First-principles data

Task: estimate the hybrid DFT (HSE06) result for ordered SnS0.25Se0.25Te0.5 in R-3m (at 1.5 GPa).
Answer: average volume per atom 28 Å^3/atom